DFT results

At the r²SCAN+rVV10 level, amorphous Si55Mg36Y9 oxide (remark: a learned potential made the glass) shows a density of 2.969 g/cm³, a Young's modulus of 90.8 GPa, a mean coordination of the cations of 4.56, a mean bond length of 1.872 Å and a formation energy of -3.07 eV/atom.

According to r²SCAN+rVV10, amorphous Ga45Sn35Zn20 oxide (remark: a learned potential made the glass) has a density of 6.023 g/cm³, a Young's modulus of 125 GPa, a mean coordination of the cations of 5.11, a mean bond length of 1.993 Å and a formation energy of -1.83 eV/atom.

According to DFT (r2SCAN), a-W0.51Y0.2Pd0.17Al0.12 (remark: a learned potential made the glass) has a density of 11.70 g/cm³, a mean coordination of 12.2, a mean bond length of 2.982 Å and a formation energy of 0.0172 eV/atom.

According to r²SCAN+rVV10, melt-quenched amorphous Se0.76Sb0.11In0.07Te0.06 (remark: a learned potential made the glass) has a density of 4.897 g/cm³, a Young's modulus of 18.6 GPa, a mean bond length of 2.568 Å and a formation energy of -0.0854 eV/atom.

At the r²SCAN+rVV10 level, melt-quenched amorphous Bi0.53La0.38Ti0.09O1.55 (remark: a learned potential made the glass) shows a density of 7.185 g/cm³, a Young's modulus of 49.7 GPa, a mean coordination of the cations of 5.47, a mean bond length of 2.322 Å and a formation energy of -2.42 eV/atom.

According to r²SCAN+rVV10, melt-quenched amorphous hafnium silicon aluminum oxynitride (Si/(Hf+Si+Al) = 0.3, Al/(Hf+Si+Al) = 0.28, N/(N+O) = 0.14) (remark: a learned potential made the glass) has a density of 5.867 g/cm³, a Young's modulus of 138 GPa, a mean coordination of the cations of 5.09, a mean bond length of 1.934 Å and a formation energy of -3.03 eV/atom.

At the r²SCAN+rVV10 level, melt-quenched amorphous Te0.68In0.18Sn0.14 (remark: a learned potential made the glass) shows a density of 5.827 g/cm³, a Young's modulus of 24.2 GPa, a mean coordination of 3.04, a mean bond length of 2.903 Å and a formation energy of -0.167 eV/atom.

At the r²SCAN+rVV10 level, melt-quenched amorphous Ta0.81Ba0.19O2.21 (remark: a learned potential made the glass) shows a density of 7.271 g/cm³, a Young's modulus of 74.0 GPa, a mean coordination of the cations of 6.20, a mean bond length of 2.185 Å and a formation energy of -3.13 eV/atom.

At the r²SCAN+rVV10 level, melt-quenched amorphous Al0.41Si0.35Ba0.24O1.55 (remark: a learned potential made the glass) shows a density of 3.482 g/cm³, a Young's modulus of 67.7 GPa, a mean coordination of the cations of 4.97, a mean bond length of 2.134 Å and a formation energy of -3.19 eV/atom.

According to r²SCAN+rVV10, amorphous Ta80Bi20 oxide (remark: a learned potential made the glass) has a density of 7.810 g/cm³, a Young's modulus of 82.6 GPa, a mean coordination of the cations of 5.67, a mean bond length of 2.033 Å and a formation energy of -2.78 eV/atom.

At the r²SCAN+rVV10 level, melt-quenched amorphous silicon yttrium calcium oxynitride (Y/(Si+Y+Ca) = 0.36, Ca/(Si+Y+Ca) = 0.09, N/(N+O) = 0.53) (remark: a learned potential made the glass) shows a density of 3.842 g/cm³, a Young's modulus of 130 GPa, a mean coordination of the cations of 5.03, a mean bond length of 2.090 Å and a formation energy of -2.31 eV/atom.

At the r²SCAN+rVV10 level, melt-quenched amorphous Te0.65Sb0.19As0.09Se0.07 (remark: a learned potential made the glass) shows a density of 5.678 g/cm³, a Young's modulus of 19.5 GPa, a mean coordination of 2.49, a mean bond length of 2.812 Å and a formation energy of 0.0420 eV/atom.

At the r²SCAN+rVV10 level, melt-quenched amorphous Te-Sb (40 at.% Sb, balance Te) (remark: a learned potential made the glass) shows a density of 5.857 g/cm³, a Young's modulus of 19.2 GPa, a mean bond length of 2.905 Å and a formation energy of 0.00550 eV/atom.

At the r²SCAN+rVV10 level, melt-quenched amorphous Ta0.51Ti0.25Hf0.24O2.25 (remark: a learned potential made the glass) shows a density of 7.267 g/cm³, a Young's modulus of 109 GPa, a mean coordination of the cations of 5.85, a mean bond length of 1.997 Å and a formation energy of -3.24 eV/atom.

According to r²SCAN+rVV10, melt-quenched amorphous silicon zirconium oxynitride (Zr/(Si+Zr) = 0.07, N/(N+O) = 0.49) (remark: a learned potential made the glass) has a density of 2.979 g/cm³, a Young's modulus of 158 GPa, a mean coordination of the cations of 4.09, a mean bond length of 1.730 Å and a formation energy of -1.97 eV/atom.

According to r²SCAN+rVV10, amorphous Si58Al33B9 oxide (remark: a learned potential made the glass) has a density of 2.450 g/cm³, a Young's modulus of 80.5 GPa, a mean coordination of the cations of 4.01, a mean bond length of 1.664 Å and a formation energy of -2.96 eV/atom.